Crystal	Space group	System	Method	Near-Fermi-level density of states (DOS, window half-width ≈ 0.2 eV) [states/eV per atom]
V2MoGe2	P4/mbm	+2% biaxial strain in the (110) plane	vdW-DF3-opt1	0.928